DFT results

H_i near the a-HfO₂/1L-WS₂ interface, 0.4 Å into the monolayer WS2 from interface 2, bonded to 1 O at charge +1, bonded to 1 Hf at charge -1; TASK (remark: one site in one model; shallow levels aren't counted); energetically favoured defect charge q throughout the energy gap of single-layer WS₂ 1 e
gaseous Ni(PH3), name: (phosphine)nickel; B2GP-PLYP-D3(BJ)//ωB97X-D3(BJ) (remark: not checked against measurements); first adiabatic ionization energy 7.22 eV; vertical detachment energy (VDE) of the anion 0.99 eV
amorphous Si₃N₄ functionalized with NH₂ (4.3/nm²) and NH (4.3/nm²), etch step (*N)3Si(NH2) + HF(g) → (*N)2SiF(NH2) + *NH (HF breaking the Si-N back bond, with a neighbouring group of the surface as the proton's relay), at the Si that starts bonded to N at 1.72, N at 1.75, N at 1.77 and N at 1.77 Å, whose 1.77 Å bond breaks, 1.16 nm² cell; r2SCAN+rVV10 (remark: its edge-sharing tetrahedra may be unusually reactive; one patch of a glass that a learned potential made; one site of one small amorphous model; the surface is metastable, as it has a lower form); d(Si–F) of the new bond in the product 1.60 Å; length of the new N-H bond in the product (shorter of two) 1.01 Å; length of the new N-H bond in the product (longer of two) 1.02 Å
reaction cod* + O* → cyclo[CCH2CH2CHCHCH2CH2CH]* + OH* on Ir(211), cod: 1,5-cyclooctadiene; r2SCAN+rVV10//rev-vdW-DF2 (remark: not checked against measurements); Δ_rE for separately adsorbed species -0.27 eV
the gas-phase dissociative ionization e⁻ + MeNO2 → CH2NO2⁺ (rearranged) + H + 2 e⁻, parent molecule: nitromethane; PBE0-D3(BJ)//ωB97X-D3(BJ); 0 K thermochemical threshold energy 13.41 eV
gaseous i-C3F7CN, name: heptafluoroisobutyronitrile; r2SCAN-D4//ωB97X-D3(BJ) (remark: not checked against measurements); adiabatic EA with a considerably stretched optimized anion 1.56 eV; negative-ion vertical detachment energy (ion considerably stretched) 3.81 eV
aqueous ligand substitution [As(OH)₃] + H⁺ + Cl⁻ → [AsCl(OH)₂] + H₂O; ωB97M-V/SMD//B3LYP-D4 with no outer waters and a literature proton hydration energy (remark: not checked against measurements, and ωB97M-V/SMD's mean absolute error on binding constants is 8.1 log units); base-10 logarithm of the equilibrium constant at 25 °C 1.8; ΔG°_rxn(25 °C) -10.1 kJ/mol
gaseous SiH(NMe2), name: (dimethylamido)hydridosilicon; ωB97X-D3(BJ); Hirshfeld charge on Si 0.16 e; Hirshfeld charge on the terminal H atom bonded to the central Si -0.11 e; NMe₂ fragment Hirshfeld charge -0.05 e
NiSi(010) without adsorbates, in the Pnma convention that takes b as the shortest axis, reaction HfCl4 → HfCl3* + Cl* at a full inhibitor layer of butanethiol (bound by BuSH → C4H9S* + H*; 4.4 per nm²), 1.13 nm² cell, gas at 10 Pa; transition-state theory on optB88-vdW//r2SCAN+rVV10 (remark: not checked against measurements; from a constrained structure, not a true saddle; other bonds change too; the product can fall back, so it assumes a further step that takes 1 s; the slab has a lower form; with estimated vibrations); base-10 logarithm of the per-site net rate in s⁻¹ at 150 °C, assuming no competing reactions -16.9; base-10 logarithm of the per-site net rate in s⁻¹ at 250 °C, assuming no competing reactions -16.2; base-10 logarithm of the per-site net rate in s⁻¹ at 350 °C, assuming no competing reactions -15.7
amorphous InGaZnO4, Zn atom (neighbours O at 1.89, 1.93 and 1.99 Å; nearest metal Ga at 2.91 Å; 2.24 Å from the defect) at an O vacancy (charge +1; the missing O was bonded to 2 In, 1 Ga and 1 Zn; nearest metals In at 2.0 Å, Zn at 2.2 Å, Ga at 2.3 Å, In at 2.8 Å and Zn at 3.2 Å); DFT (r2SCAN) (remark: not checked against measurements; a learned potential made the glass; it may ionize in a larger cell; the isotropic part lacks core polarization; this form is never the stable one in HSE06); isotropic value of the ⁶⁷Zn hyperfine A tensor 61.0 MHz; smallest-magnitude principal component of the zinc-67 hyperfine interaction 55.2 MHz; principal value of A(⁶⁷Zn) with the second-largest magnitude 57.6 MHz; principal ⁶⁷Zn hyperfine coupling constant of largest magnitude 70.1 MHz
wurtzite beryllium oxide, Li interstitial (Liᵢ); DFT (r2SCAN) (remark: a lower state may be missing); number of unpaired electrons in the +1 charge state 0.0; number of unpaired electrons in the 0 charge state 1
In-Ga-Zn oxide (amorphous, 1:3:6 metal atomic ratio), O atom (bonded to 1 In, 1 Ga and 1 Zn; 2.78 Å from the defect) at an O vacancy holding one H (charge +1; as H on metal; the missing O was bonded to 1 In, 1 Ga and 1 Zn; nearest metals Ga at 2.0 Å, Zn at 2.3 Å, In at 2.7 Å, Zn at 3.3 Å and Zn at 3.5 Å); HSE06 on r2SCAN geometries (remark: such values missed their lab check; a learned potential made the glass; includes a lasting rearrangement of the glass; the sign means little, as η is near 1); ¹⁷O quadrupolar coupling constant C_Q 3.99 MHz
silicon-I, C–Ga defect pair (Cᵢ–Ga_Si), charge 0, spin 1/2, about C2v symmetry, nucleus: Si with 1 C at 1.82 Å and 3 Si at 2.33 to 2.46 Å, 1.82 Å from the atom with the most spin, mean of 2 alike; hybrid DFT (HSE06) (remark: the isotropic part lacks core polarization); ²⁹Si A-tensor principal component of least magnitude 31.9 MHz; ²⁹Si hyperfine parameter A_2 (principal values ordered by magnitude) 33.3 MHz; ²⁹Si A-tensor eigenvalue of greatest magnitude 34.3 MHz
Zr in P63/mmc, Co on Zr's site; PBEsol on r2SCAN geometries (remark: not checked against measurements); heat of solution of Co from bulk cobalt 0.94 eV
Mo₃Al in Pm3̄n, bound O–vacancy pair, with the vacancy on the Al site,; PBEsol on rescaled r2SCAN geometries (remark: not checked against measurements); log10 of the vacancy-to-host-atom ratio at which half of the oxygen is trapped at 100 °C -24.8; log10 of the vacancy-to-host-atom ratio at which half of the oxygen is trapped at 400 °C -13.9; log10 of the vacancy-to-host-atom ratio at which half of the oxygen is trapped at 800 °C -8.8
NbRh in Pmma, (001) top surface, current along [010], single crystal with fully diffuse surfaces; PBEsol + a Boltzmann size-effect model (remark: not checked against measurements; its bulk resistivity comes from a calculation that missed its lab check; the lattice has imaginary phonons at 295 K in one or more functionals); electrical resistivity as a 5 nm thin film at 295 K 37.0 uOhm cm; electrical resistivity as a 10 nm thin film at 295 K 34.3 uOhm cm; electrical resistivity as a 20 nm thin film at 295 K 32.7 uOhm cm